DFT results

crystal, space group, functional, result
Hf₄N₅Ta, No. 87, r2SCAN, magnetization M 0.0 μB/atom
LaPdSn, Pnma, PBEsol, cell volume per atom 24 A^3/atom
B₆ClK₃O₁₀, No. 160, r²SCANh, ΔEf -2.6 eV per atom
Ac₅Sn₄, No. 64, r2SCAN, ρ_calc 7.86 g/cm^3; ΔE vs. competing phases -4 meV atom⁻¹; cohesive energy of the solid 4.27 eV per atom; Fermi-level density of states 0.30 per eV per atom